reaction HCOOH* + F* → HCOO* + HF* on Ir(211) precovered with 12.8 F per nm², slab area 1.09 × 10⁻¹⁴ cm² per cell
functional: RPBE//rev-vdW-DF2
remark: not checked against measurements; the layer rearranges into a higher form than its reference, and a lower one may exist; an adsorbed state may be short-lived
reaction energy with each species adsorbed separately: 1.28 eV

Re (P63/mmc), free-standing 1.34 nm thick (0001) film, 6 atomic layers, 300 K, current along [1-100]
functional: DFT-r2SCAN
remark: not checked against measurements
conductance per unit width in the ballistic limit: 20.1 G₀/nm
G_ballistic/A: 1.16 ×10¹⁵ S/m²
(G_bal/A)/(G_bal/A)_bulk: 1.05
conductivity relative to bulk at the same constant relaxation time: 1.13

cubic indium monophosphide (F-43m), Rh_In, M_tot = 0 μ_B at q = +2, M_tot = 1 μ_B at q = +1
functional: HISS
offset ΔQ of the potential energy curve minima for charge states +2 and +1: 2.55 amu^½ Å
max. atomic displacement, +2/+1: 0.15 Å

polar orthorhombic (Pca21) HfO2 with Sr on 3.12% of the cation sites, compensating vacancies on 1.56% of the O sites and uncompensated vacancies on 1.56% of the O sites, stress-free, one quasi-random Hf31SrO62 cell
functional: HSE06 on r2SCAN+rVV10 geometries
remark: not checked against measurements
calculated energy band gap (counting any defect levels): 2.62 eV

amorphous In-Ga oxide (In:Ga = 2:1), O atom (bonded to 2 In and 1 Ga; 3.87 Å from the defect) (the higher in coupling of 2 such) at interstitial H (charge +1; as a hydroxyl; nearest metals In at 2.5 Å, In at 2.6 Å, In at 2.7 Å, In at 2.7 Å and Ga at 3.2 Å)
functional: HSE06 on r2SCAN geometries
remark: such values missed their lab check; a learned potential made the glass; the sign means little, as η is near 1
nuclear quadrupole coupling constant C_Q of ¹⁷O: 4.54 MHz

a-InGaZnO4 obtained at a quenching rate of 270 K ps⁻¹, O atom (bonded to 1 Ga and 3 Zn; 3.22 Å from the defect) at an O vacancy with one H 3.6 Å away (charge -1; as H on metal; the missing O was bonded to 2 In and 1 Ga; the metals nearest to the vacant site are Zn at 1.5 Å, In at 1.9 Å, Zn at 2.1 Å, Zn at 2.6 Å and Ga at 3.0 Å)
functional: HSE06 on r2SCAN geometries
remark: such values missed their lab check; a learned potential made the glass; metals trap two of the electrons, and in HSE06 such forms are almost never as stable as charge +1; includes a lasting rearrangement of the glass
nuclear quadrupole coupling constant C_Q of ¹⁷O: -2.45 MHz

zinc-blende cadmium(II) telluride (F-43m), Br_Te, charge +1, atom: Te with 4 Cd at 2.80 to 2.86 Å, 4.6 Å from the defect
functional: DFT-r2SCAN
ground-state partial charge on tellurium from Bader analysis: -0.59 e
Bader charge difference Δq of Te (defective minus pristine crystal): 0.01 e

diffusion of W along the (11-21)[1-100] symmetric tilt GB in hcp Ru
functional: DFT-PBEsol
remark: the same calculation in r2SCAN missed its lab check
diffusion barrier of the W_RuV_Ru pair along [1-100]: 1.56 eV
diffusion barrier of the W_RuV_Ru pair along [11-2-6]: 1.56 eV

α-aluminum(III) oxide, Hf_Al–Zr_Al complex, charge -1, spin 1/2, about C1 symmetry, nucleus: Al with 6 O at 1.82 to 1.99 Å, 3.5 Å from the atom with the most spin
functional: DFT-HSE06
²⁷Al quadrupolar coupling constant: -4.09 MHz
η_Q: 0.43
site spin magnetisation (Voronoi-cell integration): 0.005 electrons
spin-up minus spin-down s occupation in the atom's PAW sphere: 0.002 electrons
d-projected spin magnetization within the atom's PAW sphere: 0.001 electrons

reaction Nb(CH3)3Cl2* → Nb(CH3)3Cl* + Cl* on Si-terminated NbSi2(10-12) precovered with 6.5 CH3 per nm², slab area 1.53 × 10⁻¹⁴ cm² per cell
functional: harmonic transition-state theory on optB88-vdW//rev-vdW-DF2
remark: the same calculation in rev-vdW-DF2 missed its lab check on clean surfaces' barriers; the surface itself rearranges; the barrier may be far too high, as the path may not begin at the reactant's lowest pose; the layer rearranges into a higher form than its reference, and a lower one may exist; may include a further rebuilding of the surface; no saddle was found on the path; may be too fast, as any rise to the separated fragments isn't counted
log10 k_fwd (s⁻¹) at 200 °C: -12.7
log10 k_fwd (s⁻¹) at 300 °C: -8.8
log10 k_fwd (s⁻¹) at 400 °C: -6.1

otherwise H-terminated Si(110), band of the antisymmetric deformation of CH3 bonded to Si (2 modes per cell) at the reacting site after the step SiH3CH3(g) → SiH2CH3* + H* (at two bonded surface atoms (bare Ge and bare Ge)), computational cell 1.3 nm² in area
functional: r2SCAN+rVV10
remark: the product may have lower forms
ω_harm (intensity-weighted mean): 1443 cm⁻¹
harmonic wavenumber with deuterium substituted for hydrogen: 1042 cm⁻¹

structurally amorphous Co50Ti50, melt-quench structure, FM start, frozen ions, spin-up and spin-down conductivities added
functional: LDA + Kubo-Greenwood on PBEsol geometries
remark: the same calculation in PBEsol missed its lab check on glasses; spin mixing could raise it; a learned potential made the glass
residual resistivity: 168 uOhm cm

monoclinic β polymorph of Ga2O3 (C2/m) with Ga-site Se doping (site fraction 4.17%, dopant density 1.6×10²¹/cm³), periodically repeated neutral dopants, site with 4 O neighbors and point symmetry m, r2SCAN lattice constants of the pristine host, no SOC
functional: TASK on r2SCAN geometries
remark: not checked against measurements; another form is close in energy, and other methods may prefer it
mean energy of the minority-spin Se p level in the conduction band (above the valence band edge): 5.68 eV
bottom of the minority-spin Se p level in the conduction band (above the valence band edge): 5.22 eV
top of the minority-spin Se p level in the conduction band (above the valence band edge): 6.27 eV
filling of the minority-spin Se p level in the conduction band: 0.0 %
share on Se of the minority-spin Se p level in the conduction band: 42 %

diamond(111), with one H on each top C atom, after replacing 13.7 H per nm² by Cl, periodic surface cell, 0.88 nm² in area
functional: r2SCAN+rVV10
remark: this coverage is unstable against its neighbours, or a lower structure was missed
Q_Bader (mean) of added Cl bound to 1 C: -0.19 e
average Cl–C distance for added Cl with 1 bonded C neighbours: 1.814 Å

gaseous MoCl(NH2), name: amidochloromolybdenum
functional: binary-encounter-Bethe (BEB) theory on G0W0 levels//ωB97X-D3(BJ)
remark: not checked against measurements
total electron-impact ionization cross section Q_ion(10 eV): 0.402 Å²
total electron-impact ionization cross section Q_ion(12 eV): 1.30 Å²
total electron-impact ionization cross section Q_ion(15 eV): 3.34 Å²
total electron-impact ionization cross section Q_ion(20 eV): 6.25 Å²
total electron-impact ionization cross section Q_ion(30 eV): 9.78 Å²
total electron-impact ionization cross section Q_ion(50 eV): 12.3 Å²

Al(N(CH3)2)(hfac) adsorbed on Al/Cu-terminated η2-CuAl(001) (axes b < c < a), hfac: hexafluoroacetylacetonate
functional: rev-vdW-DF2
C-N bond length of the adsorbed species: 1.49 Å
largest Al-O bond length inside the adsorbate: 1.88 Å
largest O-C bond length inside the adsorbate: 1.47 Å
max. C-C bond length (adsorbate): 1.52 Å
largest C-F bond length inside the adsorbate: 1.37 Å